DFT results

compound & symmetry & case & theory & remark & result \\
\hline
a-InGaZnO (In:Ga:Zn = 3:2:1) & - & Ga atom (bonded to 4 O at 1.80 to 1.91 Å), defect-free, melt-quenched sample 8 & r2SCAN with semicore states & such values missed their lab check; a learned potential made the glass & ⁷¹Ga NMR quadrupolar coupling parameter C_Q 22.7 MHz \\
one Y atom on free-standing monolayer 1H-MoS2 with O in place of both S atoms of one column & - & - & RPBE on r2SCAN+rVV10 geometries & not checked against measurements & through-sheet diffusion barrier from the deepest site 4.58 eV \\
single Co adatom on one layer of pseudomorphic Pt on Ir(111) & - & - & transition-state theory on r2SCAN+rVV10 & not checked against measurements; the added element's arrangement is assumed & per-path rate constant for hopping in the lowest-barrier direction at 25 °C 6.8e+09 s⁻¹; per-path rate constant for hopping in the lowest-barrier direction at 100 °C 1.8e+10 s⁻¹ \\
2H-AlN & - & substitutional lithium impurity at the aluminum site neighboring a substitutional magnesium impurity at the aluminum site, charge -1, spin 1, about Cs symmetry, nucleus: Mg with 4 N at 2.01 to 2.05 Å, part of the defect, 2.02 Å from the atom with the most spin & DD-PBE0 on HSE06 geometries & the isotropic part lacks core polarization & ²⁵Mg isotropic hyperfine coupling constant 1.75 MHz; axial component b of the ²⁵Mg hyperfine tensor (A$_∥$ = A$_{iso}$ + 2b) -0.31 MHz \\
bare Cu(111) & - & surface Cu atom (bonded to 9 Cu, and to I of the adsorbate; level with the adsorbate-free surface's top heavy atom; one of 8 alike) beside reacted InI3 (split into In (on Cu) and 3 × I (on Cu)), coverage 1.14 per nm² & PBEsol ΔSCF on r2SCAN+rVV10 geometries & its lab check passed, but had no case like this; other products may be lower & BE(Cu 2p3/2) relative to the Fermi edge with single-line experimental calibration 932.70 eV; Cu 2p3/2 CLS relative to the substrate component -0.12 eV \\
interstitial N atom in the vicinity of the a-HfO$_2$/a-InGaZn$_4$O$_7$ interface & - & 0.6 Å into the amorphous HfO2 from interface 2, bonded to 3 O at charge +5, bonded to 1 Hf + 1 In + 1 O + 1 Zn at charge -1 & HSE06 & one site in one model; includes a wider rearrangement of the stack; its depth differs with its charge; this method missed its lab check & U_eff = E(q+1) + E(q−1) − 2E(q) at q = +1 -0.12 eV \\
HCO adsorbed on the (111) surface of Rh precovered with 2.5 Me-amd per nm² & - & 1.57 nm² cell, Me-amd: N,N'-dimethylacetamidinate & rev-vdW-DF2 & - & shortest C–Rh bond length between adsorbate and surface 2.07 Å; shortest O–Rh bond length between adsorbate and surface 2.11 Å; adsorbate C–H bond length 1.11 Å; adsorbate C–O bond length 1.30 Å \\
Al substituting for Si at the coincidence interface of C54 TiSi$_2$(001) with Ta-terminated WC-type TaN(0001) & - & interfacial area of 1.38 nm² per solute, 7:19 surface-cell matching, rotated 4.2°, strains of -1.2% and -1.8% applied to TaN, a the shortest and c the longest lattice axis & RPBE & the same calculation in r2SCAN missed its lab check; an idealized interface, with no sites tried inside the TaN; the conductor would break within itself first & free-surface minus interface segregation energy per solute atom (Rice-Wang, negative = embrittling), with the solute on the TiSi$_2$ fracture surface -0.44 eV \\
Si–Si bond rupture on H₂O attack in aqueous medium (silicon represented by the cluster Si(OH)$_3$–SiH(SiH$_3$)$_2$) & - & 3 additional explicit water molecules, pure water, associative pathway, not the lowest one found & r2SCAN-D4/SMD//B3LYP-D4 & this method missed its lab check & maximum Gibbs energy rise from the reactants or any minimum to a later transition state at 25 °C 80.1 kJ mol⁻¹ \\
an extra Al atom in amorphous Ge2As3Se5 & - & mean over cells' lowest sites & DD-PBE0 on r2SCAN geometries & not checked against measurements; a learned potential made the glass; the guest binds to a flaw of the glass in some cells; a charge between them is left out, as it didn't stay on the guest & (3+/+) defect level above the top of the valence band 0.13 eV \\
ZB GaAs & - & arsenic-on-gallium antisite neighboring hydrogen in an interstitial position, charge -1, C3v symmetry, local vibrational mode: the highest of 2, mainly a stretch of As-H & r2SCAN & - & mode frequency (harmonic) 1870 1/cm; harmonic mode frequency ω (64-site supercell, Brillouin zone sampled at one point) 1878 1/cm; harmonic LVM frequency ω after D-for-H substitution at the defect 1330 1/cm \\
β-ZrF4(100) & - & ligand transfer F* + Al(C2H5)3 → C2H5* + AlF(C2H5)2, which hands C2H5 to a top Zr atom (originally bonded to 6 F), 1.54 nm² cell & r2SCAN+rVV10 & this method missed its lab check on barriers; a higher saddle may lie on the way; a lower path may exist; the product has a lower form & overall activation energy with desorption included, taken as the largest climb from any state to a later one 2.52 eV \\
a single Mg adatom at an A step (with a square microfacet) of Pd(111) & - & - & PBEsol & - & first-neighbor distance to Pd at the foot of the step 2.59 Å; net Bader charge at the bottom of the step 1.41 e; size of the Hirshfeld local spin moment at the step foot 0.00 μ_B \\
4H-SiC & P6$_3$mc, hexagonal & substitutional aluminum impurity at the silicon site neighboring a substitutional beryllium impurity at the silicon site, 4H polytype, charge 0, spin 1/2, on the hexagonal site of Si and the quasi-cubic site of Si, about Cs symmetry, nucleus: Si with 4 C at 1.87 to 1.90 Å, 1.87 Å from the atom with the most spin, mean of 2 alike, the lower in isotropic coupling's size of 2 such & r2SCAN on HSE06 geometries & the ground state is unsure; may be spin-contaminated; the isotropic part lacks core polarization & isotropic part of the ²⁹Si hyperfine tensor 14.0 MHz; ²⁹Si anisotropic hyperfine parameter b (with A∥ = a + 2b) -1.46 MHz \\
(112) slab of tetragonal WSi$_2$ with one Zr atom substituted at the W site 5.1 Å below its Si-terminated surface & - & - & BEEF-vdW on rescaled rev-vdW-DF2 geometries & the same calculation in rev-vdW-DF2 missed its lab check on pure metals & substitutional energy of Zr at the W site (μ_Zr and μ_W from the pure solids) 0.41 eV \\
ordered Hf$_{0.5}$Zr$_{0.5}$O$_2$ & Pc, monoclinic & substitutional nitrogen impurity at the oxygen site, initially on an O site coordinated by 2 Hf + 2 Zr (mean bond 2.19 Å), after trapping an electron on an O site with 2 Hf + 2 Zr (mean bond 2.19 Å), magnetic moment 0 μB for q = +5 and 1 μB for q = +4, q = +4 in its metastable geometry & HSE06 & it has rearranged away from the named sites; one charge is never the lowest (negative U); an unsure charge correction; a lower structure may be missing; the host also self-traps holes; such energies were too low in their lab check & vertical emission energy for radiative hole capture at charge state +4 2.53 eV; vertical optical transition energy for hole ionization at q = +5 5.09 eV \\